First-principles data

Task: estimate the PBEsol (partly with r2SCAN force constants) + T-matrix and Boltzmann transport result for a Sn(Si) center in 4H-SiC (4H phase, 1×10^20 cm^-3 neutral defects on hexagonal Si sites, average over crystal directions) (remark: the same calculation in r2SCAN missed its lab check; from a small supercell, whose images affect the defect strongly).
Answer: LTC at 300 K with the defect modelled solely by its mass difference ΔM 161 W/(m·K) and lattice thermal conductivity κL at 300 K including only the force-constant perturbation of the defect 347 W/(m·K)